First-principles data

Calculations on substitutional Al on the Ru site in Sr2TiRuO6 (space group #225) (1-in-4 replacement) with PBEsol+DMFT yield a highest long-lived on-site d-electron moment in the paramagnetic (PM) phase of 1.761 Bohr magnetons and a largest instantaneous d-electron local moment of 2.168 Bohr magnetons.
Calculations on substitutional Sn on the Cr site (site 1 of 2) in WMo2CrN4 (space group #156) (25% Sn-doped) with PBEsol+DMFT yield a highest long-lived on-site d-electron moment in the paramagnetic (PM) phase of 2.266 Bohr magnetons and a largest instantaneous d-electron local moment of 2.693 Bohr magnetons.
Calculations on FePtNi2 (space group #139) with PBEsol+DMFT yield a highest long-lived on-site d-electron moment in the paramagnetic (PM) phase of 2.621 Bohr magnetons and a largest instantaneous d-electron local moment of 2.825 Bohr magnetons.
With PBEsol+DMFT, we obtain for Zr6CoAs2 (space group P31m) a highest long-lived on-site d-electron moment in the paramagnetic (PM) phase of 0.106 Bohr magnetons and a largest instantaneous d-electron local moment of 1.456 Bohr magnetons.
Calculations on ZrMoGe (space group #62) with PBEsol+DMFT yield a highest long-lived on-site d-electron moment in the paramagnetic (PM) phase of 0.099 Bohr magnetons, a largest instantaneous d-electron local moment of 1.739 Bohr magnetons and an effective mass enhancement of 1.063.
Calculations on FeRh4CuGa2 (space group #123) with PBEsol+DMFT yield a highest long-lived on-site d-electron moment in the paramagnetic (PM) phase of 2.981 Bohr magnetons and a largest instantaneous d-electron local moment of 3.115 Bohr magnetons.
Calculations on the (110) surface of CrRh2Te4 (space group C2/m) (7.5 Å film) with PBEsol+DMFT yield a highest long-lived on-site d-electron moment in the paramagnetic (PM) phase of 3.625 Bohr magnetons and a largest instantaneous d-electron local moment of 3.824 Bohr magnetons.
Calculations on Co2Ru4Ge2Si (space group #38) with PBEsol+DMFT yield a highest long-lived on-site d-electron moment in the paramagnetic (PM) phase of 1.134 Bohr magnetons, a largest instantaneous d-electron local moment of 1.723 Bohr magnetons and an effective mass enhancement of 2.167.
Calculations on substitutional vanadium on the Cr site (site 2 of 2) in LaCr4Se8 (space group #166) (1-in-8 replacement) with PBEsol+DMFT yield a highest long-lived on-site d-electron moment in the paramagnetic (PM) phase of 3.135 Bohr magnetons and a largest instantaneous d-electron local moment of 3.367 Bohr magnetons.
Calculations on Hf2VCN2 (space group #156) with PBEsol+DMFT yield a highest long-lived on-site d-electron moment in the paramagnetic (PM) phase of 0.400 Bohr magnetons and a largest instantaneous d-electron local moment of 1.848 Bohr magnetons.
With PBEsol+DMFT, we obtain for substitutional Ir on the Fe site (8-fold site) in xifengite (Fe5Si3) (1-in-20 replacement) a highest long-lived on-site d-electron moment in the paramagnetic (PM) phase of 1.035 Bohr magnetons and a largest instantaneous d-electron local moment of 1.964 Bohr magnetons.
With PBEsol+DMFT, we obtain for Fe4Pt3Pd (space group #123) a highest long-lived on-site d-electron moment in the paramagnetic (PM) phase of 2.696 Bohr magnetons and a largest instantaneous d-electron local moment of 2.882 Bohr magnetons.
With PBEsol+DMFT, we obtain for Ti3Pd4Sb4 (space group #121) a highest long-lived on-site d-electron moment in the paramagnetic (PM) phase of 0.046 Bohr magnetons and a largest instantaneous d-electron local moment of 1.618 Bohr magnetons.
With PBEsol+DMFT, we obtain for the (111) surface of Ti6CSb2 (space group Fm-3m) (4.8 Å film) a highest long-lived on-site d-electron moment in the paramagnetic (PM) phase of 0.286 Bohr magnetons, a largest instantaneous d-electron local moment of 1.668 Bohr magnetons and an effective mass enhancement of 1.291.
With PBEsol+DMFT, we obtain for TiCu3Al2 (space group P63/mmc) a highest long-lived on-site d-electron moment in the paramagnetic (PM) phase of 0.262 Bohr magnetons, a largest instantaneous d-electron local moment of 1.696 Bohr magnetons and an effective mass enhancement of 1.163.
With PBEsol+DMFT, we obtain for Mg3MnO4 (space group #139) (remark: not the ground state) a highest long-lived on-site d-electron moment in the paramagnetic (PM) phase of 4.824 Bohr magnetons and a largest instantaneous d-electron local moment of 4.841 Bohr magnetons.
With PBEsol+DMFT, we obtain for substitutional Mo on the Co site in CoNiSi (space group #62) (25% Mo-doped) a highest long-lived on-site d-electron moment in the paramagnetic (PM) phase of 0.489 Bohr magnetons and a largest instantaneous d-electron local moment of 1.738 Bohr magnetons.
Calculations on substitutional Y on the Nb site (5-fold site) in gamma-Nb4N3 (space group #139) (1-in-20 replacement) with PBEsol+DMFT yield a highest long-lived on-site d-electron moment in the paramagnetic (PM) phase of 0.094 Bohr magnetons and a largest instantaneous d-electron local moment of 1.637 Bohr magnetons.
Calculations on substitutional Li on the Co site in MnCo2Sn (space group #225) (12.5% Li-doped) with PBEsol+DMFT yield a highest long-lived on-site d-electron moment in the paramagnetic (PM) phase of 3.484 Bohr magnetons and a largest instantaneous d-electron local moment of 3.642 Bohr magnetons.
Calculations on substitutional Co on the Ni site in Zr5NiSb3 (space group #193) (25% Co-doped) with PBEsol+DMFT yield a highest long-lived on-site d-electron moment in the paramagnetic (PM) phase of 0.302 Bohr magnetons and a largest instantaneous d-electron local moment of 1.508 Bohr magnetons.
With PBEsol+DMFT, we obtain for a neutral In-site vacancy in Fe6ZnInN2 (space group #225) (40-site supercell) a highest long-lived on-site d-electron moment in the paramagnetic (PM) phase of 1.387 Bohr magnetons and a largest instantaneous d-electron local moment of 2.151 Bohr magnetons.
With PBEsol+DMFT, we obtain for the (001) surface plane of RuAl2 (space group #139) (d_slab = 4.2 Å) a highest long-lived on-site d-electron moment in the paramagnetic (PM) phase of 0.133 Bohr magnetons, a largest instantaneous d-electron local moment of 1.369 Bohr magnetons and an effective mass enhancement of 1.062.
With PBEsol+DMFT, we obtain for Sr substituting for Ba in BaCoSO (space group P21/m) (1 in 8) a highest long-lived on-site d-electron moment in the paramagnetic (PM) phase of 2.815 Bohr magnetons and a largest instantaneous d-electron local moment of 2.853 Bohr magnetons.
Calculations on Nb2Co2Al (space group C2/m) with PBEsol+DMFT yield a highest long-lived on-site d-electron moment in the paramagnetic (PM) phase of 0.135 Bohr magnetons, a largest instantaneous d-electron local moment of 1.742 Bohr magnetons and an effective mass enhancement of 1.227.
With PBEsol+DMFT, we obtain for a neutral Cl-site vacancy (site 2 of 3) in TlMo2O2Cl7 (space group #59) (24-site supercell) a highest long-lived on-site d-electron moment in the paramagnetic (PM) phase of 0.917 Bohr magnetons and a largest instantaneous d-electron local moment of 1.725 Bohr magnetons.
With PBEsol+DMFT, we obtain for a neutral In-site vacancy in MnAu5In (space group #123) (28-site supercell) a highest long-lived on-site d-electron moment in the paramagnetic (PM) phase of 3.975 Bohr magnetons and a largest instantaneous d-electron local moment of 4.045 Bohr magnetons.
Calculations on Sr2ZrMnO6 (space group #225) with PBEsol+DMFT (remark: not the ground state) yield a highest long-lived on-site d-electron moment in the paramagnetic (PM) phase of 2.946 Bohr magnetons and a largest instantaneous d-electron local moment of 3.147 Bohr magnetons.
Calculations on the (10-11) surface plane of Co2NiCu2 (space group #166) (d_slab = 4.3 Å) with PBEsol+DMFT yield a highest long-lived on-site d-electron moment in the paramagnetic (PM) phase of 1.643 Bohr magnetons, a largest instantaneous d-electron local moment of 1.871 Bohr magnetons and an effective mass enhancement of 4.493.
With PBEsol+DMFT, we obtain for Mn2AlGaGe2 (space group Imma) a highest long-lived on-site d-electron moment in the paramagnetic (PM) phase of 2.157 Bohr magnetons and a largest instantaneous d-electron local moment of 2.723 Bohr magnetons.
With PBEsol+DMFT, we obtain for Ni2CuTe2S4 (space group Cm) a highest long-lived on-site d-electron moment in the paramagnetic (PM) phase of 0.078 Bohr magnetons, a largest instantaneous d-electron local moment of 1.064 Bohr magnetons and an effective mass enhancement of 1.077.
With PBEsol+DMFT, we obtain for a neutral Ni-site vacancy (next to 10 Ni and 2 Sb) in Ni8Sb (space group #139) (27-site supercell) a highest long-lived on-site d-electron moment in the paramagnetic (PM) phase of 0.316 Bohr magnetons and a largest instantaneous d-electron local moment of 1.028 Bohr magnetons.
With PBEsol+DMFT, we obtain for Rb2NaCrF6 (space group #225) a highest long-lived on-site d-electron moment in the paramagnetic (PM) phase of 2.928 Bohr magnetons and a largest instantaneous d-electron local moment of 3.010 Bohr magnetons.